intermetallic BaMg2In2 (#129); r2SCAN meta-GGA (remark: metallic, and in good metals electrons carry most of the heat); B/G 1.86; v_l 3.60 km s⁻¹; S-wave velocity V_S 2.01 km s⁻¹; mean sound velocity v_m 2.24 km s⁻¹; θ_D 215 K; minimum lattice contribution to the thermal conductivity 0.44 W/mK
potassium pentafluorobismuthate(III) (#62); r2SCAN meta-GGA; B/G 2.09; v_l 3.28 km s⁻¹; S-wave velocity V_S 1.77 km s⁻¹; mean sound velocity v_m 1.98 km s⁻¹; θ_D 227 K; minimum lattice contribution to the thermal conductivity 0.57 W/mK
yttrium palladium phosphide (Y4Pd12P) (#229); r2SCAN meta-GGA (remark: metallic, and in good metals electrons carry most of the heat); B/G 3.69; v_l 4.52 km s⁻¹; S-wave velocity V_S 2.02 km s⁻¹; mean sound velocity v_m 2.28 km s⁻¹; θ_D 263 K; minimum lattice contribution to the thermal conductivity 0.72 W/mK
lead manganese vanadium oxide (Pb3Mn5V2O16) (#164); r2SCAN+U; B/G 2.72; v_l 5.39 km s⁻¹; S-wave velocity V_S 2.68 km s⁻¹; mean sound velocity v_m 3.01 km s⁻¹; θ_D 386 K; minimum lattice contribution to the thermal conductivity 1.1 W/mK
POCl3 (#62); r2SCAN+rVV10; B/G 1.58; v_l 3.02 km s⁻¹; S-wave velocity V_S 1.77 km s⁻¹; mean sound velocity v_m 1.96 km s⁻¹; θ_D 204 K; minimum lattice contribution to the thermal conductivity 0.44 W/mK
intermetallic SrRh4Zn8 (#139); r2SCAN meta-GGA (remark: metallic, and in good metals electrons carry most of the heat); B/G 2.37; v_l 4.69 km s⁻¹; S-wave velocity V_S 2.44 km s⁻¹; mean sound velocity v_m 2.73 km s⁻¹; θ_D 324 K; minimum lattice contribution to the thermal conductivity 0.85 W/mK
intermetallic Ti6Ir5Pd (#12); r2SCAN meta-GGA (remark: metallic, and in good metals electrons carry most of the heat); B/G 2.61; v_l 5.24 km s⁻¹; S-wave velocity V_S 2.64 km s⁻¹; mean sound velocity v_m 2.96 km s⁻¹; θ_D 357 K; minimum lattice contribution to the thermal conductivity 0.96 W/mK
barium calcium copper fluoride (BaCa2CuF8) (#2); r2SCAN meta-GGA; B/G 2.47; v_l 4.85 km s⁻¹; S-wave velocity V_S 2.48 km s⁻¹; mean sound velocity v_m 2.78 km s⁻¹; θ_D 336 K; minimum lattice contribution to the thermal conductivity 0.90 W/mK
NpAsS (#11); r2SCAN meta-GGA (remark: metallic, and in good metals electrons carry most of the heat); B/G 1.39; v_l 4.13 km s⁻¹; S-wave velocity V_S 2.51 km s⁻¹; mean sound velocity v_m 2.77 km s⁻¹; θ_D 295 K; minimum lattice contribution to the thermal conductivity 0.65 W/mK
ZnCoPdO4 (Imma); r2SCAN+U; B/G 3.04; v_l 6.20 km s⁻¹; S-wave velocity V_S 2.96 km s⁻¹; mean sound velocity v_m 3.33 km s⁻¹; θ_D 447 K; minimum lattice contribution to the thermal conductivity 1.4 W/mK
Cu3VTe2S2 (Cmm2); r2SCAN meta-GGA; B/G 1.67; v_l 3.78 km s⁻¹; S-wave velocity V_S 2.18 km s⁻¹; mean sound velocity v_m 2.42 km s⁻¹; θ_D 256 K; minimum lattice contribution to the thermal conductivity 0.57 W/mK
CZTSe (#121); r2SCAN meta-GGA; B/G 2.41; v_l 4.21 km s⁻¹; S-wave velocity V_S 2.17 km s⁻¹; mean sound velocity v_m 2.43 km s⁻¹; θ_D 255 K; minimum lattice contribution to the thermal conductivity 0.59 W/mK
chromium tungsten oxide (CrW3O12) (#1); r2SCAN meta-GGA; B/G 1.08; v_l 3.91 km s⁻¹; S-wave velocity V_S 2.52 km s⁻¹; mean sound velocity v_m 2.77 km s⁻¹; θ_D 352 K; minimum lattice contribution to the thermal conductivity 0.91 W/mK
magnesium zinc tin arsenide (MgZnSn2As4) (#82); r2SCAN+rVV10; B/G 2.05; v_l 4.44 km s⁻¹; S-wave velocity V_S 2.42 km s⁻¹; mean sound velocity v_m 2.70 km s⁻¹; θ_D 270 K; minimum lattice contribution to the thermal conductivity 0.59 W/mK
intermetallic BaIrGa6 (#123); r2SCAN meta-GGA (remark: metallic, and in good metals electrons carry most of the heat); B/G 2.12; v_l 4.06 km s⁻¹; S-wave velocity V_S 2.19 km s⁻¹; mean sound velocity v_m 2.44 km s⁻¹; θ_D 268 K; minimum lattice contribution to the thermal conductivity 0.64 W/mK
scandium ruthenium aluminum germanide (Sc3RuAl3Ge2) (#189); r2SCAN meta-GGA (remark: metallic, and in good metals electrons carry most of the heat); B/G 1.38; v_l 6.70 km s⁻¹; S-wave velocity V_S 4.06 km s⁻¹; mean sound velocity v_m 4.49 km s⁻¹; θ_D 516 K; minimum lattice contribution to the thermal conductivity 1.2 W/mK
Y3BiO6 (R-3); r2SCAN meta-GGA; B/G 2.51; v_l 5.94 km s⁻¹; S-wave velocity V_S 3.03 km s⁻¹; mean sound velocity v_m 3.39 km s⁻¹; θ_D 405 K; minimum lattice contribution to the thermal conductivity 1.1 W/mK
FePt5Ga2 (Cmmm); r2SCAN meta-GGA (remark: metallic, and in good metals electrons carry most of the heat); B/G 2.81; v_l 4.44 km s⁻¹; S-wave velocity V_S 2.18 km s⁻¹; mean sound velocity v_m 2.45 km s⁻¹; θ_D 298 K; minimum lattice contribution to the thermal conductivity 0.82 W/mK
CsMgI3 (P63/mmc); r2SCAN+rVV10; B/G 3.28; v_l 2.20 km s⁻¹; S-wave velocity V_S 1.02 km s⁻¹; mean sound velocity v_m 1.15 km s⁻¹; θ_D 100 K; minimum lattice contribution to the thermal conductivity 0.20 W/mK
sodium manganese chloride (Na2MnCl4) (#55); r2SCAN+U; B/G 2.17; v_l 4.34 km s⁻¹; S-wave velocity V_S 2.32 km s⁻¹; mean sound velocity v_m 2.59 km s⁻¹; θ_D 273 K; minimum lattice contribution to the thermal conductivity 0.62 W/mK
strontium aluminum nitride (Sr3AlN3) (#14); r2SCAN meta-GGA; B/G 2.11; v_l 5.51 km s⁻¹; S-wave velocity V_S 2.97 km s⁻¹; mean sound velocity v_m 3.32 km s⁻¹; θ_D 384 K; minimum lattice contribution to the thermal conductivity 0.96 W/mK
Hf4CoZn3 (P4/mmm); r2SCAN meta-GGA (remark: metallic, and in good metals electrons carry most of the heat); B/G 2.40; v_l 4.15 km s⁻¹; S-wave velocity V_S 2.15 km s⁻¹; mean sound velocity v_m 2.41 km s⁻¹; θ_D 277 K; minimum lattice contribution to the thermal conductivity 0.70 W/mK
Mg5RhPt6 (Immm); r2SCAN meta-GGA (remark: metallic, and in good metals electrons carry most of the heat); B/G 2.25; v_l 4.44 km s⁻¹; S-wave velocity V_S 2.35 km s⁻¹; mean sound velocity v_m 2.62 km s⁻¹; θ_D 315 K; minimum lattice contribution to the thermal conductivity 0.83 W/mK
intermetallic NiRh3Zn4 (#123); r2SCAN meta-GGA (remark: metallic, and in good metals electrons carry most of the heat); B/G 2.34; v_l 5.41 km s⁻¹; S-wave velocity V_S 2.82 km s⁻¹; mean sound velocity v_m 3.16 km s⁻¹; θ_D 401 K; minimum lattice contribution to the thermal conductivity 1.1 W/mK